DFT results

| Compound | Case | Method | Remark | Segregation energy from interstitial solution in bulk silicon to the energetically most favourable site (negative if bound) [eV] |
|---|---|---|---|---|
| interstitial H at the Σ3 (112)[1-10] symmetric tilt grain boundary in diamond-cubic Si | charge number +1, interfacial solute concentration of one atom per 1.45 nm^2 | DD-PBE0 | not checked against measurements; no finite-size charge correction | -0.40 |